First-principles data

[r2SCAN] Sr₂CuO₃ (distrontium cuprate) (No. 71), Sc_{Cu} center, 1 in 5: lattice constant a = 3.476 Å, lattice constant b = 3.983 Å, lattice constant c = 12.82 Å, mean distance from the doped site to its 4 nearest neighbours = 2.012 Å, change in volume per atom = 2.219 %